Calculated properties

| Crystal | Space group | Case | Method | Remark | Result |
|---|---|---|---|---|---|
| Al₄CuPt | #123 | neutral native platinum interstitial, simulation box of 24 atoms | PBE | - | N(E) within ~0.4 eV of EF 0.330 states/eV per atom |
| ZrHf₂C₃ | #164 | (101̄0)-oriented surface, 5.7 Å slab | WC | - | work function 3.75 eV |
| perovskite potassium trifluoromagnesate | - | antimony dopant on a magnesium site, 1 in every 8 substituted | PBE | doubtful: it includes the strain energy of another functional's geometry | substitution energy E_sub 8.50 eV |
| GeSi₂N₄ | #6 | carbon dopant on a nitrogen site (site 4 of 8), 6.25% C substitution | PW91 | - | calculated largest energy gap near the Fermi level 2.440 eV; calculated gap between the highest occupied and lowest unoccupied levels 0.411 eV |
| Al₂Ga₂P₃As | #8 | - | r2SCAN | - | atomic volume 21.0 A^3/atom |
| NaLiCl2 | P4/mmm | - | r²SCANh | doubtful: it includes the strain energy of another functional's geometry | formation energy referenced to the Fm3̄m phases of NaCl and LiCl 35.06 meV/atom |
| MgPb4SnS6 | P2/m | - | LDA | - | atomic volume 23.8 A^3/atom |
| Bi₂MnTe₄ | - | tin dopant on a bismuth site in a sheet, 12.5% Sn substitution | r2SCAN | - | calculated largest energy gap near the Fermi level 0.516 eV; calculated gap between the highest occupied and lowest unoccupied levels 0.000 eV |
| W₂Se₃Te | #156 | molybdenum dopant on a tungsten site (next to 6 Se), 1 in every 8 substituted | HSE06@PBE | - | calculated largest energy gap near the Fermi level 1.284 eV; calculated gap between the highest occupied and lowest unoccupied levels 1.284 eV |
| V₂RuTiO₆ | #146 | - | LDA | - | N(E) within ~0.4 eV of EF 0.617 states/eV per atom; spin polarization near the Fermi level 48.33 %; largest local magnetic moment (spin contribution) 1.605 μ_B |
| GaIn₃N₃As | #156 | (112̄0)-oriented surface, 8.9 Å slab | r²SCAN+rVV10 | doubtful: it includes the strain energy of another functional's geometry | γ_surf 0.66 J m⁻² |
| Ni₂GeSi | #31 | (010)-oriented surface, 10.7 Å slab | PBE | - | average nearest-neighbor distance 2.331 Å; film thickness (nucleus to nucleus) 9.863 Å; minimum atomic pair distance r_min 2.269 Å |